r²SCAN+U run on Li₂V₂O₅(SO₄) (space group Cc, #9) finished: Li capacity of the first oxidation step = 184 mAh/g, Q_red (first step, Li uptake) = 92 mAh/g